According to r2SCAN+rVV10//rev-vdW-DF2, the reaction ScBr3* + SiH3* → ScBr2* + SiH3Br* on Sc/Si-terminated ScSi(010) (axes c < a < b) (remark: the same calculation in rev-vdW-DF2 missed its lab check; no saddle, and the path may rise further) has an energy of the proposed path's top above the separately adsorbed reactants of 2.05 eV.
At the rev-vdW-DF2 level, MoI₄* + H* → MoI₃* + HI* over the Mo/Si-terminated (110) face of tetragonal MoSi₂ (remark: this method missed its lab check; no saddle, and the path may rise further) shows an energy of the proposed path's top above the separately adsorbed reactants of 1.50 eV.